DFT results

Calculations on trigonal Rb-Li-Cd-Bi compound RbLiCd2Bi2 in P-3m1 (element: Bi) with r2SCAN, initial state alone yield a mean initial-state E_B(Bi 4f7/2) of 156.50 eV and a largest initial-state Bi 4f7/2 core-level shift between any two sites of 0.00 eV.